DFT results

Calculations on the reaction O-ZnEt* + O3 → O-Zn(CH2CH2-OOOH)* (oxidant's insertion; following O-H* + ZnEt2 → O-ZnEt* + C2H6; the grafted Zn is bonded to one O and one OH of the surface) on hydroxylated wurtzite ZnO(0001) with 5.6 bridging OH/nm² (surface cell area 1.08 nm²) with r²SCAN+rVV10 (remark: the polar slab has an unscreened field) yield a bond distance of the new C-O bond in the product state of 1.46 Å and a bond distance of the new H-O bond in the product state of 0.97 Å.
Calculations on the reaction O-Hf(MeCp)2(OMe)* + O3 → O-Hf(MeCp)(OMe)(MeCpO3)* (oxidant's insertion; following O-H* + Hf(MeCp)2Me(OMe) → O-Hf(MeCp)2(OMe)* + CH4; the grafted Hf is bonded to one O of the surface) on α-cristobalite SiO2(101) surface with a single-silanol density of 4.9 nm⁻² (surface cell area 1.63 nm²) with r²SCAN+rVV10 yield a length of the shorter of the two newly formed C–O bonds in the product of 1.45 Å and a larger of the two new carbon–oxygen bond lengths in the product structure of 1.46 Å.
With r²SCAN+rVV10, we obtain for the reaction Ru(chd)(CO)3 → RuC9H8O3* (in which its C bonds to the surface's O; Ru(chd)(CO)3 = tricarbonyl(1,3-cyclohexadiene)ruthenium) on hydroxylated m-ZrO2(-111) with 4.5 bridging OH/nm² (1.33 nm² surface unit cell) a product-state length of the newly formed C–O bond of 1.36 Å.
With r²SCAN+rVV10, we obtain for the reaction hexyne → C6H10* (in which its C bonds to the surface's O; hexyne = 3-hexyne) on amorphous MoO3 with 4.1 OH per nm² (a model of molybdenum's native oxide) (1.46 nm² cell) (remark: one patch of a glass that a learned potential made; the path was followed in a higher electronic state) a length of the new C-O bond in the product (shorter of two) of 1.35 Å and a length of the new C-O bond in the product (longer of two) of 1.40 Å.